Calculated properties

- single Li adatom on free-standing monolayer h-BN with one B monovacancy under 4% biaxial tensile strain: HSE06+rVV10 on r2SCAN+rVV10 geometries (remark: not checked against measurements; leaving the opening costs more) ΔE‡ for passage through the sheet, relative to the landing site 0.93 eV
- one Si atom on free-standing monolayer 1H-WS2 with two S vacancies, one in each face and as close as they can be: HSE06-D3(BJ) on r2SCAN+rVV10 geometries (remark: r2SCAN+rVV10 missed the one such barrier measured; bonds of the sheet break open; partly strain, at r2SCAN+rVV10's lattice constant) activation barrier for migration from the landing site through the 2D layer 2.93 eV, energy of the membrane-crossing transition state relative to the separated atom and sheet -1.53 eV, transmission transition-state energy referenced to the adsorbed atom on the undefected layer -0.07 eV